Simulation summary

Within DFT (PBEsol), V₂PtPdGa₂ (P6̄m2) (remark: not the ground state; doubtful; without LO-TO splitting) is found to have an ω_max(Γ) of 242 1/cm.

Within PET-OMat-S (machine-learned potential), MnRh₅Cu₂ (I4/mmm) (remark: without LO-TO splitting) is found to have an ω_max(Γ) of 242 1/cm.

Within PET-OMat-S (machine-learned potential), Ta₄V₂Ge₅ (Ibam) (remark: without LO-TO splitting) is found to have an ω_max(Γ) of 308 1/cm.

Within DFT (PBEsol), MgZn₅S₆ (P3m1) (remark: without LO-TO splitting) is found to have an ω_max(Γ) of 400 1/cm.

ordered Sr₀.₂Ba₀.₈O (C2/m) was studied in rigid-ion Morse (force field) (remark: without LO-TO splitting), where its ω_max(Γ) equals 413 1/cm.

Within MACE-MPA-0 (machine-learned potential), Ta6MoW4Cu (Imm2) (remark: without LO-TO splitting) is found to have an ω_max(Γ) of 214 1/cm.

Within MACE-MPA-0 (machine-learned potential), CoNi₅ (Cmmm) (remark: without LO-TO splitting) is found to have an ω_max(Γ) of 263 1/cm.

MnFe₂Ni₅ (Cmmm) was studied in MACE-MPA-0 (machine-learned potential) (remark: without LO-TO splitting), where its ω_max(Γ) equals 280 1/cm.

Within MACE-MPA-0 (machine-learned potential), HgAl₄P₄Te (R3m) (remark: without LO-TO splitting) is found to have an ω_max(Γ) of 427 1/cm.

BaPb₃S₄ (P4/mmm) was studied in r2SCAN meta-GGA (remark: without LO-TO splitting), where its ω_max(Γ) equals 236 1/cm.

Within vdW-DF3-opt1, CsCN (Pmmn) (remark: without LO-TO splitting) is found to have an ω_max(Γ) of 2072 1/cm.

WMnPd₄ (P4/mmm) was studied in PET-OMat-S (machine-learned potential) (remark: not the ground state; without LO-TO splitting), where its ω_max(Γ) equals 236 1/cm.

TaCu₂ (I4/mmm) was studied in SG4 (remark: without LO-TO splitting), where its ω_max(Γ) equals 231 1/cm.

IrNi₄ (I4/mmm) was studied in SevenNet-l3i5 (machine-learned potential) (remark: without LO-TO splitting), where its ω_max(Γ) equals 260 1/cm.

Nb₇W₆O₃₀ (P3) was studied in MACE-MPA-0 (machine-learned potential) (remark: without LO-TO splitting), where its ω_max(Γ) equals 810 1/cm.

Sr₂UZnO₆ (Fm3̄m) was studied in PBEsol+U (remark: without LO-TO splitting), where its ω_max(Γ) equals 798 1/cm.

Ba₃SiSe (Imma) was studied in SG4 (remark: without LO-TO splitting), where its ω_max(Γ) equals 200 1/cm.

Rb₂AgCoCl₆ (P3̄m1) was studied in DFT-LDA (remark: without LO-TO splitting), where its ω_max(Γ) equals 345 1/cm.

Ti₂Mo₂C₃N (R3̄m) was studied in MACE-MPA-0 (machine-learned potential) (remark: without LO-TO splitting), where its ω_max(Γ) equals 639 1/cm.

Within SevenNet-0 (machine-learned potential), Nb₆C₅P (P3̄1m) (remark: without LO-TO splitting) is found to have an ω_max(Γ) of 643 1/cm.

Within PET-OMAD-S (machine-learned potential), Pb₃Sn₃Se₅Te (C2/m) (remark: without LO-TO splitting) is found to have an ω_max(Γ) of 136 1/cm.

C₁₀Br₂₂ (P1̄) was studied in r²SCAN+D3(BJ) (remark: doubtful: the cells may differ in a second way, such as a distortion that only some of them made, so their differences needn't come from the stated change; without LO-TO splitting), where its ω_max(Γ) equals 1562 1/cm.

NbIrPb (F4̄3m) was studied in DFT (PBEsol) (remark: without LO-TO splitting), where its ω_max(Γ) equals 182 1/cm.

Co2PdCu2 (C2/m) was studied in PET-OMat-S (machine-learned potential) (remark: without LO-TO splitting), where its ω_max(Γ) equals 250 1/cm.

MoPt₅ (P6̄2m) was studied in MACE-MPA-0 (machine-learned potential) (remark: without LO-TO splitting), where its ω_max(Γ) equals 167 1/cm.

YTaPb (P4/nmm) was studied in HSE06 hybrid DFT (remark: without LO-TO splitting), where its ω_max(Γ) equals 175 1/cm.

Ta₅WCr₄ (P4/mmm) was studied in MACE-MPA-0 (machine-learned potential) (remark: without LO-TO splitting), where its ω_max(Γ) equals 266 1/cm.

Ba₂Cu₂Cd₂O₅ (C2/m) was studied in SevenNet-0 (machine-learned potential) (remark: without LO-TO splitting), where its ω_max(Γ) equals 459 1/cm.

TiNb₂Al (P4₂/mmc) was studied in PET-OMat-S (machine-learned potential) (remark: without LO-TO splitting), where its ω_max(Γ) equals 291 1/cm.

Within DFT (PBEsol), Zr₁₂Cu₃Ni (I4/mmm) (remark: without LO-TO splitting) is found to have an ω_max(Γ) of 214 1/cm.

Within MACE-MPA-0 (machine-learned potential), VRuNiSi₃ (Pmm2) (remark: without LO-TO splitting) is found to have an ω_max(Γ) of 315 1/cm.

Co6NbSi4 (P-6m2) was studied in PET-OMat-S (machine-learned potential) (remark: without LO-TO splitting), where its ω_max(Γ) equals 451 1/cm.